Within r2SCAN+rVV10, Au(001) on PbWO4(101) (scheelite structure) is found to have a vertical distance across the interface of 2.56 angstrom.